Computed values

r2SCAN meta-GGA run on N-terminated rock-salt TaN(111) / CsCl-type RuAl(110) junction, listed from the bottom up, matched at 12:8 surface cells, strained by up to 2.2%, each crystal's close-packed rows turned from the last one's by 8° (remark: this method missed its lab check; an idealized interface; a layer is distorted or partly rebuilt; counted to the lower form of the bare face; it has moments that may be an artifact) finished: W_adh for TaN (bottom)/RuAl (top) = 1.99 J/m²
optB88-vdW//rev-vdW-DF2 run on CH3CH2NH2(ads) on CoSi2(110) with Co/Si termination (remark: the same calculation in rev-vdW-DF2 missed its lab check) finished: adsorbate binding energy (negative = attractive) = -1.31 eV, ΔEf (vs. CH4(g), NH3(g), H2(g)) = 0.27 eV
r2SCAN+rVV10 on rev-vdW-DF2 geometries run on bare m-HfO2(001) surface, ordered monolayer of the carboxylic acid C12H22O2 (R-COOH → RCOO* + H*, R = undec-10-enyl, H* on a surface anion) (remark: not checked against measurements; the surface may rebuild to a lower form; a small difference, which magnifies errors; at one density or more, includes a rearrangement of the surface) finished: ΔE per added molecule (2.53 → 3.79 molecules/nm², ΔE < 0 favorable) = -3.2 eV
optB88-vdW//rev-vdW-DF2 run on reaction Ni(PF3)2* → Ni(PF3)* + PF3* on Ni-terminated δ-Ni2Si(100) (axes b < a < c) (remark: the same calculation in rev-vdW-DF2 missed its lab check; no saddle, as the path falls straight to the products; the top lies below the separated reactants or products) finished: ΔE_max of the proposed path vs. adsorbed reactant = -0.09 eV
HSE06 on r2SCAN+rVV10 geometries run on noncentrosymmetric orthorhombic Pca2₁ polymorph of ZrO2, (011) film at 0% biaxial strain, uniform polarization reversal with oxygen crossing the cation planes, through Pbcm finished: calculated electronic band gap (at the transition state) = 5.57 eV
rev-vdW-DF2 run on atomic F on the Rh(100) surface, the most weakly bound atom of an adsorbed layer of 5.2 F atoms/nm² (3 per cell), with the others left on the surface, most stable site finished: max. host atom displacement (combined effect of all F in the cell) = 0.07 Å, elastic energy stored in the cell's host lattice by all its fluorine atoms = 0.16 eV
r2SCAN-D4//ωB97X-D3(BJ) run on gas-phase dissociative ionization e⁻ + Sn(Me-amd)2 → Sn(Me-amd)⁺ + Me-amd + 2 e⁻, Me-amd: N,N'-dimethylacetamidinato (remark: not checked against measurements) finished: 0 K thermochemical threshold energy = 8.69 eV
PBEsol ΔSCF on r2SCAN+rVV10 geometries run on 0.25 ML O(fcc)/Ir(111)-(2×2), Cl atom (bonded to Ir of the surface) of reacted GaCl3 (split into Cl2Ga (on Ir) and Cl (on Ir)), coverage 0.98 per nm² (remark: its lab check passed, but had no case like this; other products may be lower) finished: Cl 2p3/2 core-level binding energy relative to EF (calibrated against one experimental peak) = 197.02 eV
HISS run on a Ge vacancy near the interface of SiO2 on Si0.75Ge0.25(110) strained to Si, 2.8 Å into the Si0.75Ge0.25 from interface 1, at a site bonded to 4 Si (remark: one site in one model; a metastable level in HSE06; the defect moves or rebonds away from this site; a nearby site is lower; a lower state of another sort isn't counted; its rebonding leaves an atom further out short of a bond; not converged with the cell's size; the same calculation in HSE06 missed its lab check) finished: -2/-3 trap level above the Si0.75Ge0.25 valence band edge = 0.97 eV
DFT (PBEsol) run on Al diffusion along the Σ17 (530)[001] symmetric tilt grain boundary in bcc Mo (remark: the same calculation in r2SCAN missed its lab check) finished: sum of migration energy along [001] and any defect formation energy = 2.45 eV, sum of migration energy along [3-50] and any defect formation energy = 2.90 eV
r2SCAN+rVV10 run on CO on Cl-functionalized α-cristobalite SiO2(101) (4.9 Cl per nm²), coverage 0.61 per nm², intact finished: Q_Bader(adsorbate), net = 0.00 e, E_vac(after adsorption) − E_vac(before adsorption) = 0.00 eV
r2SCAN with semicore states run on amorphous Ga-Zn-O with Ga:Zn = 5:1, O atom (bonded to 3 Ga at 1.82 to 1.95 Å) (the lower in coupling of 2 such), defect-free, quenched sample 3 (remark: such values missed their lab check; a learned potential made the glass) finished: oxygen-17 quadrupolar coupling C_Q = 5.63 MHz
r2SCAN meta-GGA run on interstitial H near the Ge(001)/GeO2 interface, 0.3 Å into the amorphous GeO2 from interface 2, bonded to 1 O at charge +1, bonded to 1 O at charge -1 (remark: one site in one model; shallow levels aren't counted) finished: charge state stable for all Fermi levels in the Ge band gap = 1 e
harmonic transition-state theory on RPBE//rev-vdW-DF2 run on AlH(CH3)2* → AlH(CH3)* + CH3* on Al/Sc-terminated Al3Sc(111) with 10.3 Sc/nm² preadsorbed, 1.16 nm² cell (remark: the program warned about an electronic state; it may split as it lands; further bonds break past the saddle) finished: log10 of the forward rate constant in s⁻¹ at 200 °C = 10.0, log10 of the forward rate constant in s⁻¹ at 300 °C = 10.6, log10 of the forward rate constant in s⁻¹ at 400 °C = 11.0
r2SCAN on r2SCAN+rVV10 geometries run on WO3 (amorphous), reaction W-O + H2 → W-H + H-O of one molecule with one W-O bond, at one 1.83 Å bond picked as typical, with the attacked W bonded to 6 O, and the leaving O to 2 W at an angle of 112° to the bond (remark: the same calculation in r2SCAN+rVV10 missed its lab check on reaction energies; a learned potential made the glass; its cells are open ones, with large voids; the search is unsure in glasses with a metal; reducing the cations instead may be far more favourable; the attacked bond doesn't fully break) finished: E(product) − E(empty glass) − E(free molecule) = 0.89 eV
DFT-LDA run on perovskite BaTiO3 with 1 In for Ti and 1 Ta for Ti in 8 formula units, lowest arrangement found, stress-free, space group Cm, pseudocubic axes a ≤ b ≤ c (remark: not checked against measurements; the cell is polar, so this may be a frozen ferroelectric's response; includes local shifts around the defects) finished: ionic dipole moment per unit volume from formal charges = 16.9 μC/cm²
LAK with a full core hole on r2SCAN geometries run on amorphous mixed oxide of indium, gallium and zinc in the atomic proportions 2:1:3, O atom (neighbours Zn at 2.01 Å (which has 4 O), Zn at 2.09 Å (5 O), In at 2.16 Å (6 O), In at 2.30 Å (6 O)), defect-free, quenched sample 1, 1 eV broadening, energy scale calibrated to ZnO's measured peak (remark: not checked against measurements; a learned potential made the glass) finished: absolute height of the 1st of 2 peaks in the oxygen K-edge absorption spectrum = 1.44 Mb, maximum cross-section σ_max of O K-edge absorption peak 2 of 2 = 0.69 Mb
r2SCAN meta-GGA run on rock salt ZnO with S on 8.33% of the anion sites, stress-free, Zn48O44S4 cell (remark: not checked against measurements) finished: a = 4.355 Å
HSE06-D3(BJ)//r2SCAN+rVV10 run on amorphous Si2N2O with 1.7 NH2, 3.4 OH and 3.4 NH per nm², etch step (*N)(*O)2Si(NH2) + HF(g) → (*O)2SiF(NH2) + *NH (HF breaking the Si-N back bond), at the Si that starts bonded to O at 1.63, O at 1.64, N at 1.71 and N at 1.72 Å, whose 1.72 Å bond breaks, 1.18 nm² cell (remark: not checked against measurements; its edge-sharing tetrahedra may be unusually reactive; one patch of a glass that a learned potential made; one site of one small amorphous model; the surface is metastable, as it has a lower form) finished: E_rxn (product minus isolated reactants) = -0.49 eV
ωB97X-D3(BJ) run on activated complex in the gas-phase protolytic reaction between SiH(CH3)2(OH) and H2O that yields SiH(CH3)(OH)2 and CH4, singlet path finished: length of the forming H–C bond = 1.38 Å, BO_Mayer(H–C) of the forming bond = 0.42
HSE06 on r2SCAN geometries run on a-InGaZnO4 at a low density of 5.53 g/cm³, metal atom (of those within 4 Å) whose 1s level changes most at an O vacancy (charge +2) (remark: such values missed their lab check; a learned potential made the glass; some sites include a lasting rearrangement of the glass) finished: average magnitude of C_Q(⁶⁷Zn) over 9 such Zn sites = 42.4 MHz, minimum absolute nuclear quadrupole coupling constant C_Q of zinc-67 among 9 sites where that atom is zinc = 24.7 MHz, maximum magnitude of the ⁶⁷Zn quadrupolar coupling constant C_Q over 9 sites where that atom is Zn = 54.6 MHz, 1σ dispersion in the magnitude of C_Q (e²qQ/h) for ⁶⁷Zn over 9 zinc sites = 11.7 MHz, mean absolute value of C_Q(Zn-67) over the 6 sites bonded to 3 O = 49.7 MHz, mean absolute value of C_Q(Zn-67) over the 3 sites bonded to 4 O = 27.9 MHz
ωB97X-D3(BJ) run on reactant complex of the gas-phase protolysis Nb((CH3)3CN)(N(CH3)2)3 + CH3OH → Nb((CH3)3CN)(N(CH3)2)2(CH3O) + HN(CH3)2, singlet finished: ΔS(298 K, 1 bar) relative to separated reactants = -144.2 J/(mol K), Hirshfeld charge of the first reactant fragment = 0.07 e
harmonic transition-state theory on r2SCAN+rVV10//rev-vdW-DF2 run on reaction SiF3CH3* → SiF2CH3* + F* on Si-terminated ZrSi2(021) (axes c < a < b) (remark: the same calculation in rev-vdW-DF2 missed its lab check on barriers; DFT didn't follow the whole path) finished: log10 of the forward rate constant in s⁻¹ at 200 °C = 7.1, log10 of the forward rate constant in s⁻¹ at 300 °C = 7.9, log10 of the forward rate constant in s⁻¹ at 400 °C = 8.4, log10 of the reverse rate constant in s⁻¹ at 300 °C, per site at unit coverages = 1.8, log10 of the reactive sticking probability at 300 °C = -5.1
DFT-LDA run on bilayer of GaSe-type In2SeTe (Se-In-In-Te from the bottom) sliding from AbbA BccB to AbbA CaaC stacking, sites lettered from the bottom, anions in capitals (remark: not checked against measurements) finished: lattice constant a (taken from the isolated layer and kept fixed) = 4.097 Å, change in the electrostatic potential rise from the vacuum below to the vacuum above = 45.2 mV, switchable out-of-plane polarization P_2D (half the absolute change in dipole per area) = 0.200 pC/m, sliding barrier (out of AbbA BccB stacking) = 28.12 meV per unit cell, sliding barrier per area (out of AbbA BccB stacking) = 1.935 meV/Å², sliding barrier (out of AbbA CaaC stacking) = 21.53 meV per unit cell
LAK on r2SCAN geometries run on amorphous In-Zn oxide (In:Zn = 1:3), In atom (neighbours O at 2.09, 2.12, 2.22 and 2.31 Å; H at 1.75 Å; nearest metal In at 3.13 Å; 1.75 Å from the defect) at an O vacancy holding two H (charge +2; as one H on metal and a hydroxyl; the missing O was bonded to 3 In and 1 Zn; nearest metals Zn at 1.7 Å, In at 2.0 Å, In at 2.6 Å, In at 3.0 Å and In at 3.6 Å) (remark: such values missed their lab check, which had only other elements; a learned potential made the glass) finished: ¹¹⁵In quadrupolar coupling constant C_Q = -257 MHz, asymmetry ηQ of the quadrupole coupling tensor = 0.78
r2SCAN ΔSCF on r2SCAN+rVV10 geometries run on GaN(10-10), with one F on each top Ga and one H on each top N, surface F atom (bonded to Ga, and to Hf of the adsorbate; level with the adsorbate-free surface's top heavy atom) beside reacted HfCl4 (turned into Cl4FHf (with F from the slab, on F and Ga)), coverage 1.01 per nm² (remark: its lab check passed, but had no case like this; other products may be lower) finished: F 1s binding energy (referenced to the vacuum level of the adsorbate-free surface, calibrated to one measured line) = 691.71 eV
DFT (PBEsol) run on polar orthorhombic (Pca21) HfO2 with Sr on 6.25% of the cation sites and compensating vacancies on 3.12% of the O sites, clamped to the polar phase's (111) plane at +2% biaxial strain, in its own lowest orientation, one quasi-random Hf30Sr2O62 cell (remark: not checked against measurements; the polar phase is strongly distorted; the best-oriented polar phase is strongly distorted) finished: film energy relative to the polar orthorhombic phase (Pca2_1) film = 0.0 meV per formula unit
r2SCAN meta-GGA run on Ta2C (P-3m1), Os on C's site finished: Bader charge on Os = -1.87 e, Os magnetic moment = 0 Bohr magnetons, trace of the relaxation volume tensor = 17.7 Å³, closest Os-Ta contact = 2.32 Å
rev-vdW-DF2//r2SCAN+rVV10 run on bare Ru(0001), reaction CoCp2 → Co(C5H5)* + C5H5* (dissociative adsorption), 1.01 nm² cell (remark: not checked against measurements; its electronic state is in doubt) finished: energy change on going from the separated reactants to the product = -3.91 eV
rev-vdW-DF2 run on single Pd atom adsorbed on monolayer hexagonal BN (remark: the same calculation in r2SCAN+rVV10 missed its lab check on metal adatoms) finished: adsorption energy relative to the free atom (negative = bound) = -1.129 eV
r2SCAN on r2SCAN+rVV10 geometries run on γ-InSe (R3m) with 2 % of the Se atoms substituted by Cl, i.e. 3.4×10²⁰ Cl per cm³, bulk layered crystal, periodic array of neutral dopants, site beside 3 In (in its layer's upper half, along z), at the undoped r2SCAN+rVV10 lattice, no spin-orbit coupling (remark: the same calculation in HSE06 missed its lab check) finished: calculated doping-induced band gap change between the host-like band edges = -0.021 eV
r2SCAN meta-GGA run on Co substituting for Ni at the coincidence interface of NiAl(110) with Si-terminated 3C-SiC(111), one solute atom per 1.16 nm², matched at 10:14 surface cells, rotated by 10.9°, SiC strained by 1.4% and -0.6% (remark: not checked against measurements; an idealized interface, with no sites tried inside the SiC) finished: solute segregation energy to the energetically preferred site from a substitutional site in bulk NiAl (negative if bound) = -0.20 eV